Simulation summary

Calculations on wurtzite zinc selenide (uniaxial [0001] strain of +0.5%) with DFT (PBEsol) (remark: doubtful) yield a direction-averaged optical dielectric constant of 7.329 and a static refractive index n(0) averaged over directions of 2.707. In experiments on unstrained ZnSe (F-43m), the electronic permittivity is 5.7. In experiments on unstrained ZnSe (cubic, F-43m), the refractive index is 2.6 (single crystal, at 633 nm).
With revPBE+D3(BJ), we obtain for GaP [R-3m] (+1% biaxial strain in the (11-20) plane) (remark: doubtful) a direction-averaged optical dielectric constant of 12.23 and a static refractive index n(0) averaged over directions of 3.498. When unstrained GaP (F-43m) is measured, the refractive index is 3.2 (298 K). When unstrained GaP (zincblende, F-43m) is measured, the electronic permittivity is 9.11 (300 K, derived from refractive index data).